PdSrF6 (space group Fm-3m, no. 225) by mBEEF (remark: doubtful) -> mean electron mass 1.88 m_e
Ga3Sr3Ge2SbO14 (space group P321, no. 150) by r²SCAN -> mean electron mass 0.39 m_e
AuLuTe2 (space group R-3m, no. 166) by BLYP -> mean electron mass 0.20 m_e
SrAg2Se2 (space group P-3m1) by WC -> mean electron mass 0.07 m_e
Pb3SnO6 (space group R3, no. 146) by r²SCAN -> mean electron mass 1.56 m_e
GaBaCsCl6 (space group P312, no. 149) by r2SCAN+SOC -> mean electron mass 0.87 m_e
Sc4InGaN6 (space group P2/m) by LMBJ (remark: doubtful) -> mean electron mass 0.59 m_e
TlZrS2Cl (space group P21/m) by HISS (remark: doubtful) -> mean electron mass 0.91 m_e
Y4Al3GaO12 (space group P-1) by r²SCAN (remark: doubtful) -> mean electron mass 1.64 m_e
Zn6Hg2S5Se3 (space group P3m1, no. 156) by HSE -> mean electron mass 0.16 m_e
AgBGeO4 (space group I-4, no. 82) by HLE17 -> mean electron mass 0.47 m_e
SnLi2K2Se4 (space group C2/m, no. 12) by r2SCAN+D3(BJ)-ATM -> mean electron mass 0.23 m_e
PtSnO4 (space group I41md, no. 109) by r²SCAN -> mean electron mass 0.46 m_e
YLiTe2 (space group P3m1, no. 156) by r²SCAN -> mean electron mass 0.65 m_e
CaSr3S4 (space group P4/mmm, no. 123) by GGA-PBEsol (remark: doubtful) -> mean electron mass 0.40 m_e
HgLiSBr (space group P3m1, no. 156) by r²SCAN -> mean electron mass 0.10 m_e
Zn2Ca2SeS3 (space group C2, no. 5) by GGA-PBEsol -> mean electron mass 0.24 m_e
WV2HfO10 (space group P4, no. 75) by r²SCAN (remark: doubtful) -> mean electron mass 1.08 m_e
K4AuCl3 (space group Pm-3m) by GGA-PBEsol -> mean electron mass 0.63 m_e
ScBi3Se2Te4 (space group Pm) by r2SCAN+D3(BJ) -> mean electron mass 0.25 m_e
MgGa2S4 (space group P-42m) by GGA-PBEsol -> mean electron mass 0.23 m_e
Zn2CdMgSe4 (space group P-42m, no. 111) by GGA-PBEsol -> mean electron mass 0.11 m_e
GaNaSe2 (space group I4/mcm, no. 140) by TM -> mean electron mass 0.34 m_e
VLiRbKTe4 (space group I-4, no. 82) by GGA-PBEsol -> mean electron mass 1.08 m_e
Zn2K2AsSb (space group P-6m2, no. 187) by mBJ -> mean electron mass 0.13 m_e
BeAu2SiTe4 (space group I-4) by TASK (remark: doubtful) -> mean electron mass 0.10 m_e
TiHf4S6Se4 (space group P3m1, no. 156) by HSE06+D3(BJ) -> mean electron mass 0.94 m_e
AlAsSiSe (space group P3m1) by DFT-LDA -> mean electron mass 0.40 m_e
Lu2ScBiO6 (space group R3) by r²SCAN -> mean electron mass 2.01 m_e
GaIn2Sc2N5 (space group R-3m, no. 166) by r²SCAN (remark: doubtful) -> mean electron mass 0.51 m_e
Al6Ru3Ti2Hf (space group Imm2, no. 44) by GGA-PBEsol (remark: doubtful) -> mean electron mass 0.37 m_e
SnPb2STe2 (space group P-3m1, no. 164) by SCAN -> mean electron mass 0.14 m_e